Crystal	Symmetry	System	Functional	Remark	Result
RbMnTe2	I-4m2	-1.5% biaxial strain in the (001) plane	DFT (PBE)	-	density of electronic states g(E) within roughly 0.2 eV on either side of the Fermi level 0.390 states/eV per atom; average vF 3.938 10⁵ m/s; DOS spin polarization near EF 99.99 %; max. atomic spin moment ms 3.688 Bohr magnetons
Y2CuO4	I4/mmm	-	DFT (PBE)	doubtful	density of electronic states g(E) within roughly 0.2 eV on either side of the Fermi level 0.101 states/eV per atom
Ti₄C₃N	Pm-3m, no. 221	-	DFT (PBEsol)	-	density of electronic states g(E) within roughly 0.2 eV on either side of the Fermi level 0.221 states/eV per atom
CuGaO2	P3m1	-	DFT (PBE)	-	density of electronic states g(E) within roughly 0.2 eV on either side of the Fermi level 0.410 states/eV per atom; average vF 1.450 10⁵ m/s; DOS spin polarization near EF -26.36 %; max. atomic spin moment ms 0.142 Bohr magnetons
HfNi₂Si₂	I4/mmm, no. 139	-2.4% biaxial strain parallel to (001)	PBE+SOC	-	density of electronic states g(E) within roughly 0.2 eV on either side of the Fermi level 0.609 states/eV per atom
epsilon-Fe2N-type ditungsten carbide	-	-2.25% biaxial strain parallel to (0001)	WC	-	density of electronic states g(E) within roughly 0.2 eV on either side of the Fermi level 0.606 states/eV per atom
IrAl	P3m1	-1% biaxial strain in the (0001) plane	DFT (PBEsol)	-	density of electronic states g(E) within roughly 0.2 eV on either side of the Fermi level 0.544 states/eV per atom
ordered Sn₀.₅Ge₀.₂₅Si₀.₂₅	Pmm2, no. 25	-	rSCAN	-	density of electronic states g(E) within roughly 0.2 eV on either side of the Fermi level 0.036 states/eV per atom
In3AlN2Sb2	Cmm2	at 2 GPa	DFT (PBE)	-	density of electronic states g(E) within roughly 0.2 eV on either side of the Fermi level 0.270 states/eV per atom
SnSi₂CGe₂	Imm2, no. 44	-	DFT (PBE)	-	density of electronic states g(E) within roughly 0.2 eV on either side of the Fermi level 0.220 states/eV per atom
FeCoNi₂	Pmma, no. 51	lattice parameters set to FePtNi₂ values	DFT (PBE)	-	density of electronic states g(E) within roughly 0.2 eV on either side of the Fermi level 0.845 states/eV per atom; DOS spin polarization near EF -63.01 %; max. atomic spin moment ms 2.862 Bohr magnetons
W₂Ta₃	Fmmm, no. 69	uniaxial [100] strain of -1%	DFT (PBEsol)	-	density of electronic states g(E) within roughly 0.2 eV on either side of the Fermi level 0.822 states/eV per atom; ΔE vs. the undeformed cell 1.481 meV/atom; longitudinal stress in uniaxial tension (+) or compression (−) -2.594 GPa
niobium ditelluride	R3m, no. 160	-	rVV10	-	density of electronic states g(E) within roughly 0.2 eV on either side of the Fermi level 1.007 states/eV per atom; average vF 2.361 10⁵ m/s
ThCr2Si2-type BaRu₂As₂	I4/mmm, no. 139	-	DFT (PBE)	-	density of electronic states g(E) within roughly 0.2 eV on either side of the Fermi level 0.366 states/eV per atom
SrGa2In2	Imm2	-2.4% biaxial strain in the (010) plane, other dimensions held	r2SCAN+D3(BJ)	-	density of electronic states g(E) within roughly 0.2 eV on either side of the Fermi level 0.263 states/eV per atom
ordered Hf₀.₈Ti₀.₂N	C2/m, no. 12	+4.5% [010]/[001] shear strain	DFT (PBEsol)	-	density of electronic states g(E) within roughly 0.2 eV on either side of the Fermi level 0.348 states/eV per atom; ΔE vs. the undeformed cell 14.87 meV/atom; τ_shear 9.656 GPa
ordered Ta₀.₄Nb₀.₆N	P-6m2, no. 187	+2.4% biaxial strain parallel to (0001)	DFT (PBEsol)	doubtful	density of electronic states g(E) within roughly 0.2 eV on either side of the Fermi level 0.100 states/eV per atom
cubic antiperovskite Cu₃PdN	-	+3% biaxial strain parallel to (110)	WC	-	density of electronic states g(E) within roughly 0.2 eV on either side of the Fermi level 0.105 states/eV per atom; ΔE vs. the undeformed cell 14.81 meV/atom
B2 TiPt	Pm-3m	-	WC	-	density of electronic states g(E) within roughly 0.2 eV on either side of the Fermi level 1.456 states/eV per atom; average vF 3.811 10⁵ m/s
Ca₃Hf₃Sn₂C₂	P-4m2, no. 115	-	WC	-	density of electronic states g(E) within roughly 0.2 eV on either side of the Fermi level 0.535 states/eV per atom
MoRuN₂	P3m1, no. 156	at a pressure of 20 GPa	r2SCAN meta-GGA	-	density of electronic states g(E) within roughly 0.2 eV on either side of the Fermi level 0.648 states/eV per atom
VPt₂Se₆	C2/m, no. 12	under biaxial strain of -4.5% in the (001) plane, other dimensions fixed	PBE+D3(BJ)	-	density of electronic states g(E) within roughly 0.2 eV on either side of the Fermi level 0.445 states/eV per atom; DOS spin polarization near EF 65.68 %; max. atomic spin moment ms 1.307 Bohr magnetons; ΔE vs. the undeformed cell 51.98 meV/atom; average in-plane stress (σxx + σyy)/2 (tensile > 0) -9.883 GPa
CdSnSe₂	P4mm, no. 99	-	PW91	-	density of electronic states g(E) within roughly 0.2 eV on either side of the Fermi level 0.187 states/eV per atom; average vF 4.660 10⁵ m/s
Mn₂Sb₂Te₅	P-3m1, no. 164	ISPIN = 1	rev-vdW-DF2	-	density of electronic states g(E) within roughly 0.2 eV on either side of the Fermi level 0.950 states/eV per atom; energy relative to the FM-initialized state 1008 meV per Mn atom